First-principles data

DFT-PBEsol run on Ga1 In1 S2 (R3̄m) finished: isotropic shear modulus μ (Hill approximation) = 19.93 GPa, Hill Young's modulus E_H = 53.80 GPa, C11 = 98.62 GPa, C12 = 43.61 GPa, C13 = 42.71 GPa, C33 = 84.72 GPa
PBEsol+DMFT run on A15 V₃Ir finished: largest long-lived d-shell local moment in the paramagnetic state = 0.145 μ_B, maximum instantaneous local moment of a d shell = 1.853 μ_B, quasiparticle mass enhancement = 1.233
DFT (r2SCAN) run on C₂H₄N₂S₂ (P2₁/c) finished: m_e* = 1.20 mₑ
hybrid DFT (HSE06) run on Au5 Fe1 Pd1 Pt1 (Pmm2) (remark: not the ground state) finished: net spin moment = 0.47 μB/atom
DFT-PBEsol run on Ba2 S5 Sn1 Sr2 (P1), P1 order with 44% unlike pairs finished: volumetric mass density = 4.268 g/cm3, average nearest-neighbor distance ⟨d_NN⟩ = 2.911 Å, unit-cell parameter a = 7.453 Å, lattice parameter b = 7.459 Å, lattice parameter c = 11.42 Å
DFT (r2SCAN) run on Al4 Ni3 Rh1 (P4/mmm) finished: ΔH_f = -0.78 eV per atom
SevenNet-0 (machine-learned potential) run on S3 Y8 (R3̄m) finished: cell volume per atom = 27.0 Å^3/atom
hybrid DFT (HSE06) run on RbKNaSb (P63mc) finished: calculated direct band gap = 0.850 eV, harmonic mean of the directional hole effective masses = 0.674 mₑ